Simulation summary

Compound & System & Functional & Result \\
\hline
beta-Si3N4 & H_i–Ge_Si pair, charge state -1, Cs symmetry & PBEsol at r2SCAN's lattice & H–N bond length at the defect 1.026 Å; H···N distance from the defect H atom to the nearest acceptor it points toward 2.238 Å \\
GaN & H_i–Zn_Ga pair, defect charge 0, point group C3v & HSE06 at r2SCAN's lattice & H–N bond length at the defect 1.007 Å \\